Simulation summary

- La_Ti in the TiN(001)–m-ZrO<sub>2</sub>(010)–TiN(001) capacitor stack with 5.5 surplus O per nm², in the interfacial atomic layer of the electrode at interface 1, 5 N and 1 O nearest neighbours, areal density 9.2×10¹³ cm⁻²: r2SCAN (remark: one site in one model; not checked against measurements) formation energy at the electrode's Fermi level (against double hcp La and hcp Ti) 1.03 eV